Task: estimate the HSE06+D3(BJ) result for an O vacancy plus F close to the interface between amorphous Al$_{2}$O$_{3}$ and a WSe$_{2}$ monolayer (z = 1.7 Å into amorphous Al$_{2}$O$_{3}$, with z = 0 at interface 1) (remark: one site in one model; includes a wider rearrangement of the stack; not checked against measurements).
Answer: binding energy (positive if bound) relative to interstitial F 4.1 Å into the amorphous Al2O3 (Fermi level at the CBM of monolayer WSe2) 0.86 eV